When vanadium aluminum carbide [P6₃/mmc] (MAX-phase structure, in shear on (0001) along [1-100], other stresses relaxed) is calculated with DFT (r2SCAN), the shear modulus (at small strain) is 160 GPa. We ran DFT (r2SCAN) on zirconia [Pca2₁] (polar orthorhombic structure, axes b < c < a, in shear on (001) along [010], other stresses relaxed) and found that its shear modulus (at small strain) is 86 GPa. When vanadium nitride [Fm-3m] (in shear on (001) along [110], other stresses relaxed) is calculated with DFT (r2SCAN) (remark: in r2SCAN the structure is unstable, or nearly so, even before it's strained), the shear modulus (at small strain) is 149 GPa. We ran DFT (r2SCAN) on TiO2 [P42/mnm] (rutile-type structure, in shear on (110) along [001], other stresses relaxed) and found that its shear modulus (at small strain) is 128 GPa. We ran DFT (r2SCAN) on zirconium nitride [Fm-3m] (in shear on (110) along [001], other stresses relaxed) and found that its shear modulus (at small strain) is 126 GPa.